Calculated properties

Compound, Space group, System, Theory, Remark, Result
non-crystalline AlN, -, "reaction Al-N + HF → Al-F + H-N of one molecule with one Al-N bond, one typical reaction site, bond length 1.9 Å, first shell of the attacked Al: 4 N, of the leaving N: 4 Al at 112°, 116° and 121° to the bond", PBE0-D3(BJ) on r2SCAN+rVV10 geometries, the same calculation in r2SCAN+rVV10 missed its lab check on reaction energies; a learned potential made the glass; other bonds change too; the search is unsure in glasses with a metal; the molecule falls apart with no barrier; the attacked bond doesn't fully break, "reaction energy ΔE referenced to the isolated molecule and the bare glass, negative if favorable 0.31 eV"
monoclinic HfO2, P2_1/c, "interstitial Mo atom, charge +3, spin 1/2, about C1 symmetry, nucleus: O with 1 Mo at 2.04 Å and 4 Hf at 2.13 to 2.50 Å, 2.04 Å from the atom with the most spin", HSE06, -, p-projected spin magnetization within the atom's PAW sphere 0.022 electrons